First-principles data

At the r2SCAN+rVV10 level, the reaction Hf-N + H2 → Hf-H + H-N of one molecule with one Hf-N bond in amorphous Hf2Si2O5N2 (at one 2.01 Å bond picked for a low transition state, with the attacked Hf bonded to 3 O and 2 N, and the leaving N to 4 Hf at angles of 96°, 103° and 151° to the bond, with the molecule beside it, before it reacts) (remark: a learned potential made the glass) shows a Bader effective charge of the Hf being attacked of 2.43 e, a partial charge (Bader) on the leaving N of -1.72 e, a QTAIM charge of the molecule's attacking H atom of -0.06 e and a Bader effective charge of the H atom that undergoes transfer of 0.02 e.